orthorhombic NbMo2ReS8 (Pmm2), substitutional As impurity at the S site (As_{S}) (next to 1 Mo and 2 Re), site fraction 1/16 by PET-MAD-S 1.6 (machine-learned potential) (remark: doubtful: it includes the strain energy of another functional's geometry) -> substitution energy E_sub 0.71 eV
orthorhombic Rb2Na2Mg3CdBi4 (Fmm2) by PBEsol -> transverse wave speed c_T in a polycrystalline solid 1.339 km s⁻¹, Debye temperature derived from elastic moduli 138.4 K
monoclinic HfTiNi2 (P21/m) by MACE-MPA-0 (machine-learned potential) -> compression modulus 124 GPa
Cu2HgSiSe4 (Pmn21) by HSEsol+SOC -> computed width of the largest electronic gap close to E_F 1.071 eV, computed energy of the lowest unoccupied state relative to the highest occupied state 1.071 eV
SrPt4In (F-43m), Tl substituting for In, 1 in 4 by LDA -> electronic DOS in a window of about ±0.4 eV centered on the Fermi energy 0.381 states/eV per atom
tetragonal Ba2PdAu3Ga4 (P-4m2), neutral Ga vacancy defect (Vac_{Ga}) (site 1 of 3), supercell size: 30 atoms, reference: pure elements by HSE06 (remark: doubtful: it includes the strain energy of another functional's geometry) -> formation enthalpy 0.99 eV
orthorhombic SnGe3Si6 (Imm2), neutral O in an interstitial position (O_{i}), supercell size: 30 atoms, reference: pure elements by SevenNet-0 (machine-learned potential) -> formation enthalpy -2.55 eV
tetragonal Fe5Co2Pt2Ni (P4mm) by HSE06 -> electronic DOS in a window of about ±0.2 eV centered on the Fermi energy 0.316 states/eV per atom, electron spin polarization in an energy window around E_F -35.92 %, maximum local spin moment 3.497 Bohr magnetons
tetragonal Nb5Ir4Rh(1 0 1) surface (P4/mmm), 11.2 Å thick by PBEsol -> surface energy γ 2.99 J/m²
orthorhombic CaTi2O4 (Cmcm) by OFR2 -> electronic DOS in a window of about ±0.4 eV centered on the Fermi energy 0.423 states/eV per atom
tetragonal BaIr2As2(1 0 1) surface (I4/mmm), 15.4 Å thick by optB88-vdW -> electronic DOS in a window of about ±0.2 eV centered on the Fermi energy 0.393 states/eV per atom
MgAg2GeS4 (I-4), (100) surface, 8.5 Å film by r2SCAN+rVV10 -> electron affinity (EA) 4.52 eV
tetragonal CrGeO4(1 1 0) surface (I41md), 8.8 Å thick by r2SCAN -> electronic DOS in a window of about ±0.2 eV centered on the Fermi energy 0.282 states/eV per atom, electron spin polarization in an energy window around E_F 100 %, maximum local spin moment 2.135 Bohr magnetons
tetragonal AgCu2Zn3(1 1 0) surface (P4/mmm), 8.0 Å thick by WC -> vacuum work function 4.47 eV
orthorhombic Hf2VSi2Ge (Cmmm) by r2SCAN -> V/N 16.2 Å³/atom
triclinic BaSr5TiO8 (P1), closely spaced dopants by CAM-B3LYP (remark: doubtful: it includes the strain energy of another functional's geometry) -> pairwise interaction energy ΔE_int (positive = repulsive) -0.117 eV
RuNi2Cu (P-6m2), neutral Ru vacancy, 36-atom cell by r2SCAN -> average displacement of first-nearest-neighbor atoms away from the defect site -0.040 Å, displacement d_max of the most displaced host atom 0.082 Å
LaHf2Pd9 (P4/mmm), neutral Hf-on-Pd antisite (site 3 of 4), 24-atom cell, from the pure elements by optPBE-vdW (remark: doubtful: it includes the strain energy of another functional's geometry) -> formation enthalpy 2.46 eV
AlB2-type CrB2(10-11) surface, 3.9 Å thick by r2SCAN (remark: doubtful: it includes the strain energy of another functional's geometry) -> surface energy γ 2.01 J/m²
rhombohedral MgZn3Ge2O8 (R-3m) by PBEsol -> formation energy -1.81 eV per atom
cubic LiNbFeSn (F-43m), neutral antisite Sn on the Nb sublattice (Sn_{Nb}), 32-atom simulation cell by r2SCAN (remark: doubtful) -> average displacement of first-nearest-neighbor atoms away from the defect site 0.005 Å, displacement d_max of the most displaced host atom 0.063 Å
orthorhombic MgCdTe2 (Pmn21), neutral Mg vacancy defect (Vac_{Mg}), supercell size: 32 atoms, reference: pure elements by HSE06 (remark: doubtful: it includes the strain energy of another functional's geometry) -> formation enthalpy 4.64 eV
chalcopyrite CdSiAs2 (I-42d), Au substituting for Cd, 1 in 10 by r2SCANh (remark: doubtful: the run may have ended in a false, metastable or unconverged electronic or spin state) -> computed width of the largest electronic gap close to E_F 0.978 eV, computed energy of the lowest unoccupied state relative to the highest occupied state 0.000 eV, total magnetization of the cell 0.250 Bohr magnetons, maximum local spin moment 0.042 Bohr magnetons; vs experimental value: undoped CdSiAs2 (chalcopyrite, I-42d): band gap 1.55 eV
hexagonal Pt2Si3 (P63/mmc), substitutional Au impurity at the Si site (Au_{Si}) (4-fold site), site fraction 1/18 by r2SCAN+rVV10 -> substitution energy E_sub 1.04 eV
MgIrGe (P-62m) by r2SCAN -> formation energy -0.49 eV per atom
tetragonal CaAuBi2(1 0 0) surface (I4/mmm), 11.7 Å thick by N12 (remark: doubtful: it includes the strain energy of another functional's geometry) -> surface energy γ 0.54 J/m²
rhombohedral Rb3K2CuSb2 (R-3m), substitutional Ra impurity at the Rb site (Ra_{Rb}) (next to 3 Cu, 4 K, 4 Rb and 3 Sb), site fraction 1/12 by LDA (remark: doubtful: it includes the strain energy of another functional's geometry) -> substitution energy E_sub 0.39 eV
Mg3Nb6O11 (P-3m1), Ti substituting for Nb, 1 in 12 by r2SCAN -> computed energy of the lowest unoccupied state relative to the highest occupied state 0.000 eV
orthorhombic Ba5ZnIn2(0 1 0) surface (Pbam), 7.1 Å thick by r2SCAN -> electronic DOS in a window of about ±0.2 eV centered on the Fermi energy 0.818 states/eV per atom
trigonal CoPd (P3m1) by PBEsol (remark: doubtful) -> total magnetization of the cell 26.11 Bohr magnetons
Y3Rh3In2 (P63/mcm), Sn substituting for In, 1 in 8 by PBEsol -> substitution energy E_sub -0.26 eV
hexagonal Hf4GaGeC2(11-20) surface (P-6m2), 4.9 Å thick by HSE06 (remark: doubtful: it includes the strain energy of another functional's geometry) -> surface energy γ 2.42 J/m²